{"compound": "HgS (mercury(II) sulfide)", "space_group": "P6₃mc", "system": "+2.25% shear, axes [112̄0] and [11̄00]", "method": "DFT-PBEsol", "energy relative to the unstrained cell [meV/atom]": 0.540, "shear stress [GPa]": 0.312}
{"compound": "MgGeN₂ (magnesium germanium nitride)", "space_group": "R3m", "system": "+1.6% biaxial strain parallel to (0001), zero out-of-plane strain", "method": "DFT-PBEsol", "energy relative to the unstrained cell [meV/atom]": 6.269, "mean in-plane stress, positive in tension [GPa]": 5.248}
{"compound": "AsGa₃O₁₂P₂", "space_group": "C2", "system": "ε_biax = -0.8% in the (100) plane", "method": "MACE-MPA-0+D3(BJ) (machine-learned potential)", "energy relative to the unstrained cell [meV/atom]": 0.412, "mean in-plane stress, positive in tension [GPa]": -0.621}
{"compound": "AuCoNi₂Si₄", "space_group": "Pm", "system": "ε_biax = -2% in the (001) plane", "method": "PET-OMAD-S (machine-learned potential)", "energy relative to the unstrained cell [meV/atom]": 8.550, "mean in-plane stress, positive in tension [GPa]": -5.532}
{"compound": "GePt₂SiTi₂", "space_group": "P4̄m2", "system": "+1.5% biaxial strain parallel to (001), zero out-of-plane strain", "method": "DFT-PBEsol", "energy relative to the unstrained cell [meV/atom]": 8.351, "mean in-plane stress, positive in tension [GPa]": 5.283}
{"compound": "ScZnAlO4", "space_group": "R3m", "system": "-1.2% biaxial strain in the (0001) plane", "method": "DFT-PBEsol", "energy relative to the unstrained cell [meV/atom]": 3.084, "mean in-plane stress, positive in tension [GPa]": -3.948}
{"compound": "Fe₇Ni", "space_group": "Im3̄m", "system": "+3% strain applied along the [110] axis", "method": "MACE-MPA-0 (machine-learned potential)", "energy relative to the unstrained cell [meV/atom]": 7.848, "uniaxial stress, positive in tension [GPa]": 7.156}
{"compound": "Mg₂SiO₄ (dimagnesium silicate)", "space_group": "Fd3̄m", "system": "ε_biax = -2% in the (001) plane", "method": "rigid-ion Morse (force field)", "energy relative to the unstrained cell [meV/atom]": 8.319, "mean in-plane stress, positive in tension [GPa]": -7.174}